{"compound": "a (001) superlattice of anatase TiO2 and SnO2", "system": "3 and 1 cation planes in turn, stress-free, space group P-4m2", "method": "r²SCAN+rVV10", "remark": "not checked against measurements", "effective coordination number (ECoN) of Sn": 5.8, "greatest distance of any Sn atom from its ideal site [angstrom]": 0.00, "greatest distance of any O atom from its ideal site [angstrom]": 0.16}
{"compound": "Pbcn-phase HfO2 with Sn substituting 6.25% of the cations", "system": "stress-free, one quasi-random Hf30Sn2O64 cell", "method": "r²SCAN+rVV10", "Sn effective coordination number": 5.9, "average bond length of Sn [angstrom]": 2.066, "Hf effective coordination number": 5.9, "average bond length of Hf [angstrom]": 2.081, "O effective coordination number": 2.9, "average bond length of O [angstrom]": 2.080}
{"compound": "Sn-alloyed anatase TiO2 with 1 Sn on the Ti sublattice per 8 formula units", "system": "(101) film at -2% biaxial strain, space group Cm", "method": "r²SCAN+rVV10", "remark": "not checked against measurements", "effective coordination number (ECoN) of Sn": 5.9, "greatest distance of any Sn atom from its ideal site [angstrom]": 0.06, "greatest distance of any O atom from its ideal site [angstrom]": 0.13}
{"compound": "Sn-substituted Hf0.5Zr0.5O2 (monoclinic, P21/c) with a Sn cation fraction of 6.25%", "system": "clamped to the polar phase's (111) plane at 0% biaxial strain, in its own lowest orientation, one quasi-random Hf15Zr15Sn2O64 cell", "method": "r²SCAN+rVV10", "remark": "the monoclinic phase is strongly distorted", "Sn effective coordination number": 5.9, "average bond length of Sn [angstrom]": 2.072, "Hf effective coordination number": 6.2, "average bond length of Hf [angstrom]": 2.116, "Zr effective coordination number": 6.2, "average bond length of Zr [angstrom]": 2.125}
{"compound": "Pbcn-phase HfO2 with Sn substituting 25% of the cations", "system": "stress-free, one quasi-random Hf24Sn8O64 cell", "method": "r²SCAN+rVV10", "Sn effective coordination number": 5.9, "average bond length of Sn [angstrom]": 2.067, "Hf effective coordination number": 5.8, "average bond length of Hf [angstrom]": 2.080, "O effective coordination number": 2.9, "average bond length of O [angstrom]": 2.077}
{"compound": "RP-type layered perovskite Ba3Sn2O7", "system": "stress-free, space group I4/mmm", "method": "r²SCAN+rVV10", "remark": "not checked against measurements", "effective coordination number (ECoN) of Sn": 6, "greatest distance of any Sn atom from its ideal site [angstrom]": 0.01, "greatest distance of any O atom from its ideal site [angstrom]": 0.02}
{"compound": "perovskite BaSnO3", "system": "(110) film at +2% biaxial strain, space group Cmmm", "method": "r²SCAN+rVV10", "remark": "not checked against measurements", "effective coordination number (ECoN) of Sn": 6, "greatest distance of any Sn atom from its ideal site [angstrom]": 0.00, "greatest distance of any O atom from its ideal site [angstrom]": 0.00}
{"compound": "orthorhombic Pbca (antipolar) HfO2 doped with Sn at a 6.25% cation-site fraction and made O-deficient by uncompensated vacancies on 1.56% of O sites", "system": "stress-free, one quasi-random Hf30Sn2O63 cell", "method": "r²SCAN+rVV10", "Sn effective coordination number": 6.2, "average bond length of Sn [angstrom]": 2.215, "Hf effective coordination number": 6.8, "average bond length of Hf [angstrom]": 2.131, "O effective coordination number": 3.4, "average bond length of O [angstrom]": 2.132}
{"compound": "Sn-doped tetragonal ZrO2 (P42/nmc) with 3.12% of the cation sites substituted", "system": "stress-free, one quasi-random Zr31SnO64 cell", "method": "r²SCAN+rVV10", "Sn effective coordination number": 5.2, "average bond length of Sn [angstrom]": 2.053, "Zr effective coordination number": 6.6, "average bond length of Zr [angstrom]": 2.154, "O effective coordination number": 3.3, "average bond length of O [angstrom]": 2.152}
{"compound": "non-polar orthorhombic (Pbcn) HfO2 with Sn on 37.5% of the cation sites", "system": "stress-free, one quasi-random Hf20Sn12O64 cell", "method": "r²SCAN+rVV10", "Sn effective coordination number": 5.9, "average bond length of Sn [angstrom]": 2.067, "Hf effective coordination number": 5.8, "average bond length of Hf [angstrom]": 2.079, "O effective coordination number": 2.9, "average bond length of O [angstrom]": 2.075}
{"compound": "Pbcn-phase ZrO2 with Sn substituting 18.8% of the cations", "system": "stress-free, one quasi-random Zr26Sn6O64 cell", "method": "r²SCAN+rVV10", "Sn effective coordination number": 5.9, "average bond length of Sn [angstrom]": 2.068, "Zr effective coordination number": 5.8, "average bond length of Zr [angstrom]": 2.095, "O effective coordination number": 2.9, "average bond length of O [angstrom]": 2.089}
{"compound": "Sn-doped CaTiO3 perovskite (7 Sn replacing Ti per 8 f.u.)", "system": "one quasi-random cell, stress-free, space group P-1", "method": "r²SCAN+rVV10", "remark": "not checked against measurements", "effective coordination number (ECoN) of Sn": 6, "greatest distance of any Sn atom from its ideal site [angstrom]": 0.00, "average Ti bond length [angstrom]": 1.979, "d_min of Ti bonds [angstrom]": 1.976, "effective coordination number (ECoN) of Ti": 6, "greatest distance of any Ti atom from its ideal site [angstrom]": 0.00}
{"compound": "Sn-doped tetragonal Hf0.5Zr0.5O2 (P42/nmc) with 6.25% of the cation sites substituted", "system": "stress-free, one quasi-random Hf15Zr15Sn2O64 cell", "method": "r²SCAN+rVV10", "Sn effective coordination number": 5.4, "average bond length of Sn [angstrom]": 2.056, "Hf effective coordination number": 6.3, "average bond length of Hf [angstrom]": 2.128, "Zr effective coordination number": 6.7, "average bond length of Zr [angstrom]": 2.156}
{"compound": "monoclinic (P21/c) Hf0.5Zr0.5O2 with Sn on 6.25% of the cation sites and uncompensated vacancies on 3.12% of the O sites", "system": "stress-free, one quasi-random Hf15Zr15Sn2O62 cell", "method": "r²SCAN+rVV10", "Sn effective coordination number": 4.1, "average bond length of Sn [angstrom]": 2.208, "Hf effective coordination number": 6.6, "average bond length of Hf [angstrom]": 2.125, "Zr effective coordination number": 6.5, "average bond length of Zr [angstrom]": 2.134}
{"compound": "tetragonal (P42/nmc) Hf0.5Zr0.5O2 with Sn on 6.25% of the cation sites and uncompensated vacancies on 1.56% of the O sites", "system": "stress-free, one quasi-random Hf15Zr15Sn2O63 cell", "method": "r²SCAN+rVV10", "Sn effective coordination number": 4.8, "average bond length of Sn [angstrom]": 2.115, "Hf effective coordination number": 6.4, "average bond length of Hf [angstrom]": 2.128, "Zr effective coordination number": 6.5, "average bond length of Zr [angstrom]": 2.146}
{"compound": "Sn-substituted HfO2 (monoclinic, P21/c) with a Sn cation fraction of 12.5%", "system": "stress-free, one quasi-random Hf28Sn4O64 cell", "method": "r²SCAN+rVV10", "Sn effective coordination number": 6.5, "average bond length of Sn [angstrom]": 2.112, "Hf effective coordination number": 6.7, "average bond length of Hf [angstrom]": 2.125, "O effective coordination number": 3.4, "average bond length of O [angstrom]": 2.125}
{"compound": "periodic (001) heterostructure of rutile-structured TiO2 and SnO2", "system": "2 and 1 cation planes in turn, stress-free, space group P21/c", "method": "r²SCAN+rVV10", "remark": "not checked against measurements; the rutile cell can't hold a distortion that may lower it", "effective coordination number (ECoN) of Sn": 6, "greatest distance of any Sn atom from its ideal site [angstrom]": 0.00, "greatest distance of any O atom from its ideal site [angstrom]": 0.07}